Na2GaVF8 (space group Cmmm) / r²SCAN+U / distance to the convex hull 25 meV per atom / ρ 3.50 g cm⁻³
Ag7S2F2 (space group No. 12) / DFT-r2SCAN / Re ε_r at 633 nm wavelength 7.1 / ε″(633 nm) 3.3
Nb2Pd8Ga (space group No. 71) / DFT-r2SCAN / number of electrons in occupied 4d states per Nb atom 4.0 / barycentre of the filled part of the Nb 4d band referenced to the Fermi energy -3.07 eV / number of electrons in occupied 4d states per Pd atom 9.2 / barycentre of the filled part of the Pd 4d band referenced to the Fermi energy -3.45 eV / number of electrons in occupied 4s states per Ga atom 1.1 / barycentre of the filled part of the Ga 4s band referenced to the Fermi energy -7.40 eV
YCr2Fe10 (space group Immm) / DFT-r2SCAN / EFG tensor eigenvalue V_zz for Y 2.75 ×10²¹ V/m² / quadrupole asymmetry parameter for yttrium 0.29 / EFG tensor eigenvalue V_zz for Cr -1.93 ×10²¹ V/m² / quadrupole asymmetry parameter for chromium 0.43 / unsigned quadrupole coupling constant (QCC) of Cr 7.01 MHz / highest nuclear quadrupole resonance frequency of chromium 3.61 MHz
InI2F (space group Immm) / r²SCAN+rVV10 / mean atomic volume 31 Å³/atom
Fe2Ga2S5 (space group No. 164) / DFT-HSE06 / calculated smallest valence-to-conduction band separation at the same k-point 2.10 eV
La5Ag4Zn (space group No. 123) / DFT-r2SCAN / NN La–Zn separation 3.24 Å / NN La–Ag separation 3.30 Å
Sr3Ta2VO9 (space group P-3m1) / r²SCAN+U / number of electrons in occupied 5d states per Ta atom 2.5 / occupied Ta 5d band centre relative to the VBM -6.75 eV / number of electrons in occupied 3d states per V atom 3.4 / occupied V 3d band centre relative to the VBM -1.80 eV / number of electrons in occupied 2p states per O atom 5.1 / occupied O 2p band centre relative to the VBM -5.37 eV